DFT results

We ran r2SCAN+D4 on HfBi6Te2 [P-3m1] and found that its bulk elastic modulus is 25 GPa.
We ran DFT-r2SCAN on LaIr3O6 [C2/m, monoclinic] and found that its calculated bandgap energy is 2.05 eV.
We ran DFT-r2SCAN on delta-lanthanum metaborate and found that its formation energy per atom is -2.98 eV/atom.
When Ba3Tm2Lu2O9 [R3, rhombohedral] is calculated with DFT-r2SCAN, the G-modulus is 57 GPa and the E is 148 GPa.
When Sm2Gd2Cu2TiO10 [P21/c, monoclinic] is calculated with r2SCAN+U, the mass per unit volume is 7.52 g cm⁻³ and the decomposition energy (negative if stable) is 20 meV atom⁻¹.
We ran r2SCAN+rVV10 on AlHf4Se8 [F-43m, cubic] and found that its mass per unit volume is 7.47 g cm⁻³, its decomposition energy (negative if stable) is 54 meV atom⁻¹, its E_coh is 5.40 eV/atom and its DOS at E_F is 0.34 per eV per atom.
We ran r2SCAN+U on potassium ferrite (KFeO2) [Pbca, orthorhombic] and found that its mass per unit volume is 3.37 g cm⁻³ and its decomposition energy (negative if stable) is -57 meV atom⁻¹.
When NiVO3 [P-1, triclinic] (double counting: following, bands: r2scan, kelvin: 600, wavelength: 633) is calculated with r2SCAN+DMFT at 600 K with no U on the anions, paramagnetic, from the conductivity under 0.5 eV (remark: as a metal, which may be false), the plasma energy from the DMFT conductivity integrated up to 0.5 eV is 1.56 eV.